At the r2SCAN+rVV10 level, the (100) surface plane of InF (P4/nmm, #129) (top layer InF, then InF) shows a shift of the outer In atoms toward the vacuum, relative to the slab midplane of 0.04 Å and a shift of the outer F atoms toward the vacuum, relative to the slab midplane of -0.08 Å.

According to DFT-HSE06, the (10-10) surface of La3MnGa5O14 (P321) (ending in O over La, from the bulk band edges) has an ionization potential of 7.39 eV.

According to DFT-HSE06, the (10-1) surface plane of Y<sub>2</sub>CoMnO<sub>6</sub> (P2<sub>1</sub>/c, #14) (top layer O, then O and O, from the bulk band edges) has an electron affinity χ of 3.46 eV.

At the r2SCAN with HSE06 band edges level, C replacing O (C<sub>O</sub>) in CaH<sub>2</sub>P<sub>2</sub>O<sub>7</sub> (C2/c, #15) (site 4e at 0 0.53 0.25) (remark: further charges may be stable) shows a no. of unpaired electrons for defect charge +4 of 0.00, a no. of unpaired electrons for defect charge +2 of 0.00, a no. of unpaired electrons for defect charge 0 of 0.00, a no. of unpaired electrons for defect charge -1 of 1 and a no. of unpaired electrons for defect charge -2 of 0.00.

In the lab, Ca3(BO3)2 (R-3c) shows a density of 3.096 g/cm³ (calculated from X-ray cell). At the DFT-r2SCAN level, takedaite (Ca<sub>3</sub>(BO<sub>3</sub>)<sub>2</sub>) shows an E<sub>hull</sub> of 0.0 meV per atom, an atomisation energy per atom of 6.39 eV per atom and a mass per unit volume of 3.13 g/cm3.

According to DFT-r2SCAN, the (110) surface plane of Ag<sub>2</sub>ZnSnS<sub>4</sub> (I-42m, #121) (top layer half a layer of Ag<sub>2</sub>S<sub>2</sub>, then ZnSnS<sub>2</sub>) has a direction-averaged surface stress (tensile positive) of 0.4 N/m.

According to DFT-r2SCAN, the (10-11) surface plane of Al<sub>2</sub>S<sub>3</sub> (R-3c, #167) (top layer S, then Al, S and Al, from the bulk band edges) has an electron affinity χ of 4.36 eV.

At the DD-RSH-CAM level, interstitial Te (Te<sub>i</sub>) in GeSb<sub>2</sub>Te<sub>4</sub> (R3m, #160) (remark: further charges may be stable) shows an E(0/-2) - E<sub>VBM</sub> of 0.07 eV and an E<sub>CBM</sub> - E(0/-2) of 0.26 eV.

According to DFT-r2SCAN, diffusion of the C<sub>O</sub>-V<sub>O</sub> complex in SiO<sub>2</sub> (P3<sub>2</sub>21, #154) (α-quartz, doubly negative) (remark: The r2SCAN search in the smaller supercell gave a path whose top lies 0.4 eV above this path's highest saddle in that same cell; In r2SCAN a form with the empty site further from the guest, or the host further rearranged, lies up to 0.8 eV below the lowest compact form; The r2SCAN search in 72 sites also met a path whose top is at only about 4.2 eV; The lowest form's or the saddle's largest moves, in the smaller cell and then in HSE06, add up to over 0.8 Å, so HSE06's value is less sure) has a [0 0 1] migration barrier of 4.44 eV, a highest saddle-point energy for solute jumps of 4.44 eV and an upper bound on the 3D migration barrier of 4.90 eV.

According to DFT-HSE06, the (001) surface of Ba2HgS3 (Pnma) (ending in Ba over S, from the bulk band edges) has an ionization potential of 4.75 eV.

At the DFT-r2SCAN level, the (110) surface plane of Sc<sub>3</sub>Zn<sub>3</sub>O (Fd-3m, #227) (top layer Sc<sub>2</sub>Zn<sub>3</sub>O, then Zn) shows an E<sub>vac</sub> − E<sub>F</sub> of 3.46 eV.

At the DFT-r2SCAN level, the (10-11) surface plane of Mo<sub>9</sub>Se<sub>11</sub> (P6<sub>3</sub>/m, #176) (top layer Se (out of MoSe), then Se, Mo (out of MoSe) and 2 Se) shows an E<sub>vac</sub> − E<sub>F</sub> of 5.51 eV.

According to r2SCAN with HSE06 band edges, F on S's site in CaIn2S4 (Cccm) (site 8l at 0.21 0.93 0) (remark: further charges may be stable) has an emission linewidth at 300 K for hole capture by the -1 charge state of 0.50 eV.

According to DFT-r2SCAN, the (110) surface plane of double perovskite Ba<sub>2</sub>YSbO<sub>6</sub> (Fm-3m, #225) (top layer 2 O, then Ba<sub>2</sub>YSbO<sub>2</sub>, from the bulk band edges) has an ionization potential of 6.02 eV.

At the DFT-r2SCAN level, the (10-10) surface plane of NiAs-type NbS (P6<sub>3</sub>/mmc, #194) (top layer S, then 2 Nb) shows an E<sub>vac</sub> − E<sub>F</sub> of 4.07 eV.

According to r2SCAN with HSE06 band edges, interstitial O in WO3 (P21/c) (in the growth that favours it most) has an E<sub>f</sub>(q = +2, E<sub>F</sub> = E<sub>VBM</sub>) of -0.24 eV, an E<sub>f</sub>(q = +1, E<sub>F</sub> = E<sub>VBM</sub>) of 1.21 eV, an E<sub>f</sub>(q = 0, E<sub>F</sub> = E<sub>VBM</sub>) of 2.71 eV, an E<sub>f</sub>(q = -1, E<sub>F</sub> = E<sub>VBM</sub>) of 5.69 eV and an E<sub>f</sub>(q = -2, E<sub>F</sub> = E<sub>VBM</sub>) of 7.85 eV.